Compound & System & Functional & Remark & ¹⁷O NMR quadrupolar coupling parameter C_Q [MHz] \\
\hline
low-density amorphous InGaZnO4 (5.24 g/cm³) & O atom (bonded to 1 Ga and 2 Zn at 1.82 to 1.94 Å), pristine, quenched model 7 & HSE06 on r²SCAN geometries & such values missed their lab check; a learned potential made the glass & 4.56 \\